Computed values

Zr5AgIn2 (No. 65)
functional: r2SCAN meta-GGA
density: 7.56 g/cm3
signed distance to the hull of all other phases (positive above): 68 meV per atom
cohesive energy Ec: 4.74 eV atom⁻¹
total density of states (TDOS) at EF: 0.77 per eV per atom

SrPa2O6 (No. 139)
functional: r2SCAN meta-GGA
density: 8.68 g/cm3
cohesive energy Ec: 7.33 eV atom⁻¹

CsNi2Si2 (No. 139)
functional: r2SCAN meta-GGA
density: 4.57 g/cm3
signed distance to the hull of all other phases (positive above): 231 meV per atom
cohesive energy Ec: 4.02 eV atom⁻¹
total density of states (TDOS) at EF: 0.50 per eV per atom

Lu5Y6CuO18 (No. 8)
functional: r2SCAN meta-GGA
density: 6.94 g/cm3
signed distance to the hull of all other phases (positive above): 79 meV per atom
cohesive energy Ec: 6.91 eV atom⁻¹

Rb2Sn2O3 (No. 166)
functional: r2SCAN meta-GGA
density: 4.63 g/cm3
signed distance to the hull of all other phases (positive above): -61 meV per atom
cohesive energy Ec: 3.91 eV atom⁻¹

NaTi9Ta4NS25 (No. 143)
functional: r2SCAN meta-GGA
density: 3.74 g/cm3
signed distance to the hull of all other phases (positive above): 22 meV per atom
cohesive energy Ec: 5.26 eV atom⁻¹
total density of states (TDOS) at EF: 0.36 per eV per atom

ZnAl (No. 166)
functional: r2SCAN meta-GGA
density: 5.02 g/cm3
cohesive energy Ec: 2.50 eV atom⁻¹
total density of states (TDOS) at EF: 0.285 per eV per atom

Mo3NiB3 (Cmcm)
functional: r2SCAN meta-GGA
density: 8.78 g/cm3
signed distance to the hull of all other phases (positive above): -3 meV per atom
cohesive energy Ec: 6.24 eV atom⁻¹
total density of states (TDOS) at EF: 0.35 per eV per atom

MoRe3C2 (No. 187)
functional: r2SCAN meta-GGA
density: 16.08 g/cm3
signed distance to the hull of all other phases (positive above): 4 meV per atom
cohesive energy Ec: 7.34 eV atom⁻¹
total density of states (TDOS) at EF: 0.28 per eV per atom

Se8S (No. 5)
functional: r2SCAN+rVV10
density: 4.60 g/cm3
signed distance to the hull of all other phases (positive above): 8 meV per atom
cohesive energy Ec: 2.74 eV atom⁻¹

LaGeO2N (C2/c)
functional: r2SCAN+rVV10
density: 5.51 g/cm3
signed distance to the hull of all other phases (positive above): 47 meV per atom
cohesive energy Ec: 6.01 eV atom⁻¹

Zn15Ni13Co2O30(OH)2 (Cm)
functional: r2SCAN+U
density: 6.57 g/cm3
total density of states (TDOS) at EF: 0.08 per eV per atom

NiPt3 (No. 164)
functional: r2SCAN meta-GGA
density: 18.51 g/cm3
signed distance to the hull of all other phases (positive above): 16 meV per atom
cohesive energy Ec: 5.51 eV atom⁻¹
total density of states (TDOS) at EF: 0.75 per eV per atom

Sc3TiC2 (No. 194)
functional: r2SCAN meta-GGA
density: 3.52 g/cm3
cohesive energy Ec: 5.88 eV atom⁻¹
total density of states (TDOS) at EF: 0.305 per eV per atom

Li2Mg3Ni (No. 164)
functional: r2SCAN meta-GGA
density: 2.39 g/cm3
signed distance to the hull of all other phases (positive above): 47 meV per atom
cohesive energy Ec: 2.19 eV atom⁻¹
total density of states (TDOS) at EF: 0.48 per eV per atom

Sc3Ti13C8 (Pm-3m)
functional: r2SCAN meta-GGA
density: 4.27 g/cm3
signed distance to the hull of all other phases (positive above): 82 meV per atom
cohesive energy Ec: 6.25 eV atom⁻¹
total density of states (TDOS) at EF: 0.52 per eV per atom

RbSnTe2 (I-42m)
functional: r2SCAN+rVV10
density: 5.11 g/cm3
cohesive energy Ec: 2.98 eV atom⁻¹

ordered Ba0.2Sr0.8O (No. 160)
functional: r2SCAN meta-GGA
density: 5.30 g/cm3
signed distance to the hull of all other phases (positive above): 30 meV per atom
cohesive energy Ec: 5.24 eV atom⁻¹

VO2(IO3) (Pc)
functional: r2SCAN+D4
density: 4.49 g/cm3

NiAu2Sn6 (No. 164)
functional: r2SCAN meta-GGA
density: 9.14 g/cm3
signed distance to the hull of all other phases (positive above): 62 meV per atom
cohesive energy Ec: 3.51 eV atom⁻¹
total density of states (TDOS) at EF: 0.42 per eV per atom

Sn3O2F2 (No. 36)
functional: r2SCAN+rVV10
density: 5.86 g/cm3
signed distance to the hull of all other phases (positive above): 36 meV per atom
cohesive energy Ec: 4.40 eV atom⁻¹

Ba4Al6O13 (No. 155)
functional: r2SCAN meta-GGA
density: 4.13 g/cm3
signed distance to the hull of all other phases (positive above): 14 meV per atom
cohesive energy Ec: 6.17 eV atom⁻¹

ordered In0.5Al0.5Br2 (No. 52)
functional: r2SCAN meta-GGA
density: 3.67 g/cm3
signed distance to the hull of all other phases (positive above): -64 meV per atom
cohesive energy Ec: 3.04 eV atom⁻¹

BeSiP2 (No. 122)
functional: r2SCAN meta-GGA
density: 2.46 g/cm3
signed distance to the hull of all other phases (positive above): -153 meV per atom
cohesive energy Ec: 4.27 eV atom⁻¹

GdFe15InSi15O48 (No. 1)
functional: r2SCAN+U
density: 4.28 g/cm3
signed distance to the hull of all other phases (positive above): 21 meV per atom

MoTeSe (P321)
functional: rev-vdW-DF2
density: 6.99 g/cm3
signed distance to the hull of all other phases (positive above): 44 meV per atom

Ta2Te3 (No. 166)
functional: r2SCAN+rVV10
density: 10.06 g/cm3
cohesive energy Ec: 5.03 eV atom⁻¹

LiGdGe30Te24Se8 (No. 1)
functional: r2SCAN+rVV10
density: 5.91 g/cm3
cohesive energy Ec: 3.42 eV atom⁻¹

LaPd3S4 (No. 223)
functional: DFT-LDA
density: 6.69 g/cm3
signed distance to the hull of all other phases (positive above): -51 meV per atom
total density of states (TDOS) at EF: 0.46 per eV per atom

Ca2PN3 (No. 64)
functional: r2SCAN meta-GGA
density: 3.38 g/cm3
cohesive energy Ec: 4.98 eV atom⁻¹

CrB2O6 (No. 121)
functional: r2SCAN+rVV10
density: 2.21 g/cm3
signed distance to the hull of all other phases (positive above): 128 meV per atom
cohesive energy Ec: 5.78 eV atom⁻¹

MgHg4SeS4 (No. 82)
functional: r2SCAN+rVV10
density: 6.72 g/cm3
signed distance to the hull of all other phases (positive above): 51 meV per atom
cohesive energy Ec: 2.46 eV atom⁻¹